## BaCuZnGa₂ (space group I4̄m2, tetragonal), lattice fixed to that of BaAuZnGa₂
r²SCAN+SOC results
density of states within about 0.2 eV of the Fermi energy: 0.592 states/eV per atom

## Nb4CSb2P (space group P-3m1)
LAK results
density of states within about 0.2 eV of the Fermi energy: 0.542 states/eV per atom

## RuRhPtAl3 (space group Amm2), -3% biaxial strain in the (001) plane
DFT-r2SCAN results
density of states within about 0.2 eV of the Fermi energy: 0.192 states/eV per atom
elastic strain energy: 32.78 meV/atom
average in-plane normal stress (+ tensile, − compressive): -13.76 GPa

## Rh3Hg2Sb (space group P-3m1)
HSE12s+SOC results
density of states within about 0.2 eV of the Fermi energy: 0.524 states/eV per atom